{"formula": "O vacancy with added Se near the amorphous SiO₂/amorphous InGaZnO₄ interface", "case": "1.3 Å into the a-InGaZnO₄ from interface 1", "xc": "TASK", "remark": "one site in one model; the glass itself may hold the carrier; includes a wider rearrangement of the stack; an unsure charge correction; the same calculation in HSE06 missed its lab check", "trap energy ET − EV for the +4/+2 transition, with respect to the a-InGaZnO₄ valence band [eV]": 0.95, "trap energy ET − EV for the +4/0 transition, with respect to the a-InGaZnO₄ valence band [eV]": 0.99}
{"formula": "near-interface In_Hf in an a-HfO₂/a-InGaZnO₄ stack", "case": "5.7 Å from interface 1 in a-HfO₂, coordinated by 7 O", "xc": "DFT-HSE06", "remark": "one site in one model; involves a charge at which the stack's own anions bond to each other; not converged with the cell's size; this method missed its lab check", "trap energy ET − EV for the +1/-1 transition, with respect to the a-InGaZnO₄ valence band [eV]": 1.74, "trap depth below the conduction band of amorphous InGaZnO₄, +1/-1 transition [eV]": 0.88, "trap energy ET − EV for the +1/-1 transition, with respect to the a-HfO₂ valence band [eV]": 1.33, "trap depth below the conduction band of amorphous HfO₂, +1/-1 transition [eV]": 4.23}
{"formula": "interstitial O near the interface of amorphous Al2O3 on amorphous InGaZnO4", "case": "4.4 Å into the amorphous InGaZnO4 from interface 1, bonded to 2 O at charge +2, bonded to 2 Ga + 1 Zn at charge -2", "xc": "HISS", "remark": "one site in one model; a metastable level in HSE06; the defect moves or rebonds away from this site; its depth differs with its charge; the same calculation in HSE06 missed its lab check", "trap energy ET − EV for the +1/0 transition, with respect to the a-InGaZnO₄ valence band [eV]": 1.26}